Calculated properties

| Crystal | Space group | Case | Theory | Remark | Result |
|---|---|---|---|---|---|
| oxygen-vacancy–nitrogen complex near the amorphous SiO2/amorphous InGaZnO4 interface (model no. 2) | - | 1.2 Å into the amorphous InGaZnO4 from interface 1 | HISS | one site in one model; the defect moves or rebonds away from this site; a nearby site is lower; a lower state of another sort isn't counted; a lower structure may be missing; includes a wider rearrangement of the stack; an unsure charge correction; not checked against measurements | energy released on binding a free N atom, with the Fermi level at the valence-band maximum of amorphous InGaZnO4 8.69 eV |
| ZnTe | F-43m | P on Te's site, charge -1, no free-carrier scattering, 1e20 defects/cm³ | HSE06 (partly with r²SCAN force constants) + T-matrix and Boltzmann transport | the same calculation in r2SCAN missed its lab check on dopants that give free carriers; the defect's scattering is probably a little low | κL (300 K, defect IFC perturbation only) 16.3 W m-1 K-1 |
| rutile GeO2 | P42/mnm | Co on Ge's site, charge 0, spin 1/2, about D2h symmetry, nucleus: O with 2 Ge at 1.86 to 1.91 Å and 1 Co at 1.87 Å, 1.87 Å from the atom with the most spin, mean of 4 alike | r²SCAN on HSE06 geometries | in a test radical the isotropic part was over 25% off the all-electron value | Fermi contact hyperfine coupling a_iso of ¹⁷O -2.35 MHz; anisotropic part b of the ¹⁷O hyperfine interaction (A∥ = a_iso + 2b) 5.20 MHz |
| the gas-phase dissociative electron attachment e⁻ + CoCp(SMe2) → Co(SMe2)⁻ (rearranged) + Cp | - | - | r²SCAN-D4//ωB97X-D3(BJ) | not checked against measurements | thermochemical threshold Eth(0 K) 1.94 eV |
| initially adsorbate-free Ru(0001) slab with O added at an areal density of 7.9 nm⁻² | - | recoil ejection of Ru from the surface, kick along the outward normal to the Ru atom, which has 9 Ru-Ru and 2 Ru-O bonds to the surface and lies 1.16 Å below the highest atom, 0.76 nm² cell at 0 K, one trajectory after a recoil of 11.2 eV | r²SCAN molecular dynamics | - | out-of-plane kinetic energy of the ruthenium atom at 13.16 fs 8.83 eV; out-of-plane kinetic energy of the ruthenium atom at 24.64 fs 7.11 eV; out-of-plane kinetic energy of the ruthenium atom at 39.64 fs 6.20 eV; out-of-plane kinetic energy of the ruthenium atom at 53.09 fs 5.24 eV; out-of-plane kinetic energy of the ruthenium atom at 70.82 fs 3.90 eV; out-of-plane kinetic energy of the ruthenium atom at 91.82 fs 2.47 eV |
| gaseous SeH(OtBu) | - | name: (tert-butoxo)hydridoselenium | binary-encounter-Bethe (BEB) theory on G0W0 levels//ωB97X-D3(BJ) | not checked against measurements | total electron-impact ionization cross section at 10 eV 0.233 Å²; total electron-impact ionization cross section at 12 eV 0.850 Å²; total electron-impact ionization cross section at 15 eV 2.62 Å²; total electron-impact ionization cross section at 20 eV 6.65 Å²; total electron-impact ionization cross section at 30 eV 12.4 Å²; total electron-impact ionization cross section at 50 eV 17.0 Å² |
| amorphous ternary oxide containing gallium and zinc in a mole ratio of 1 to 2 | - | Ga atom (bonded to 4 O; 3.51 Å from the defect) at interstitial H (charge -1; as a hydroxyl; nearest metals Zn at 2.4 Å, Zn at 2.4 Å, Zn at 2.4 Å, Zn at 2.7 Å and Ga at 2.9 Å) | r2SCAN meta-GGA | not checked against measurements; a learned potential made the glass; it may ionize in a larger cell; metals trap two of the electrons, and in HSE06 such forms are almost never as stable as charge +1; includes a lasting rearrangement of the glass; without the cell's charged background, about 0.2 eV higher per unit of positive charge; with the core hole its sign may differ | Ga 1s binding energy shift without final-state effects, relative to the Ga average in the defect-free film -0.17 eV; initial-state gallium 1s core-electron binding energy minus that of the same atom without the defect 0.03 eV |
| bare wurtzite ZnO(10-10) surface | - | F atom (in F5Mo; bonded to Mo, and to Zn of the surface; F-Mo 2.09 Å, F-surface Zn 1.94 Å) of reacted MoF6 (split into F5MoO (with O from the slab, on Zn) and F (on Zn)), coverage 0.75 per nm² | PBEsol ΔSCF on r²SCAN+rVV10 geometries | its lab check passed, but had no case like this; other products may be lower | F 1s BE (vs. E_vac of the adsorbate-free surface, one-point calibration to experiment) 689.65 eV |
| SiF3CH3(ads) → SiF2CH3(ads) + F(ads) on CoSi2(110) with mixed Co/Si termination | - | - | rev-vdW-DF2 | not checked against measurements | ΔrE for separately adsorbed species -0.15 eV |
| M-phase (P21/c) Hf0.5Zr0.5O2 (001) film with 6 layers of metal ions and vacuum on both sides | - | Hf and Zr in alternate planes, 2×1 cell, bare, doped with 1 Ba for Hf and 1 O vacancy per 53 Å² cell, dopants in the second cation layer at the face with the lower vacuum level before doping | LDA on r²SCAN+rVV10 geometries | the same calculation in r2SCAN+rVV10 missed its lab check | E_seg for Ba from the film centre, negative if favourable -1.080 eV per Ba |
| reaction [TeO(C2O4)(OH)3]⁻(aq) + C2H2O4(aq) ⇌ [TeO(C2HO4)2(OH)3]⁻(aq) | - | ligand, in any protonation state: oxalate | r²SCAN-D4/SMD//B3LYP-D4 with no outer waters | not checked against measurements, and ωB97M-V/SMD's mean absolute error on binding constants is 9.3 log units | log10 equilibrium constant (25 °C) -7.1 |
| uncharged 180° domain wall in a CuInP2S6-type monolayer of CuAlP2Se6 | - | started between two rows of mobile ions, two walls per 4 cells | r²SCAN+rVV10 | not checked against measurements; the wall may be at a saddle, and functionals differ widely | DW energy EDW (negative if the striped state is preferred) -14.28 meV/Å; wall width (steepest-slope definition, between rows) 5.2 Å; peak polar displacement between the walls normalised to that of the uniformly polarised layer 1.06 |
| a shorted capacitor of polar (Pca21) Hf0.5Zr0.5O2 (001) between N-ended TiN(111) electrodes | - | 8 cation planes thick, ordered alloy, rock-salt TiN strained to fit the film, abrupt single-domain model, polarization counted from cubic fluorite, with 1/2 O added and 1/2 H added for each outermost cation at its top interface, polarized toward the top interface, planes counted from the interface that the polarization points away from | r²SCAN+rVV10 | not checked against measurements; an electrode reconstructed | cation–anion polar displacement along the film normal in cation plane 2 0.29 Å; cation–anion polar displacement along the film normal in cation plane 3 0.30 Å; cation–anion polar displacement along the film normal in cation plane 4 0.30 Å; cation–anion polar displacement along the film normal in cation plane 5 0.30 Å; cation–anion polar displacement along the film normal in cation plane 6 0.30 Å; cation–anion polar displacement along the film normal in cation plane 7 0.32 Å |
| elementary step Mo(CO)6* + O* ⟶ Mo(CO)5* + CO2* on O-precovered Mo(321) at 10.8 O per nm² | - | 1.67 nm² cell | harmonic transition-state theory on optB88-vdW//rev-vdW-DF2 | the same calculation in rev-vdW-DF2 missed its lab check on clean surfaces' barriers; an adsorbed state may be short-lived; the barrier may be too high, as the path starts above the reactants' lowest state; may be too fast, as any rise to the separated fragments isn't counted | log₁₀(k1/s⁻¹), forward step, per site with θ = 1 for each adsorbed reactant, T = 200 °C -30.8; log₁₀(k1/s⁻¹), forward step, per site with θ = 1 for each adsorbed reactant, T = 300 °C -23.5; log₁₀(k1/s⁻¹), forward step, per site with θ = 1 for each adsorbed reactant, T = 400 °C -18.3 |
| amorphous ternary oxide containing indium and zinc in a mole ratio of 1 to 1 | - | hydroxyl's O at interstitial H (charge -1; with two electrons trapped on metals) | LAK ΔSCF on r²SCAN geometries | a learned potential made the glass; without the cell's charged background, about 0.2 eV higher per unit of positive charge; most sites may ionize in a larger cell; some sites aren't minima in HSE06; most sites include a lasting rearrangement of the glass; most sites are probably less stable than at charge +1 | mean O 1s core-level binding-energy shift over 30 sites (relative to the O mean in the defect-free film) 1.18 eV; lowest O 1s core-level shift among 30 sites, relative to the mean O 1s binding energy of the defect-free film 0.19 eV; XPS binding-energy shift of O 1s from the oxygen average in the defect-free film (highest value among 30 sites) 1.93 eV; mean O 1s core-level binding-energy shift over the 4 sites bonded to 2 In (relative to the O mean in the defect-free film) 1.10 eV; O 1s XPS binding energy shift from the oxygen average of the defect-free film, mean of the 8 sites coordinated to 2 In and 1 Zn 1.21 eV; mean O 1s core-level binding-energy shift over the 7 sites bonded to 3 In (relative to the O mean in the defect-free film) 1.47 eV |
| Al2Pt | Fm-3m, cubic | vacancy-mediated Ir diffusion, on Al's site, paired with a vacancy of Al | r2SCAN meta-GGA | this method missed its lab check | activation energy of diffusion at a fixed vacancy concentration 1.33 eV |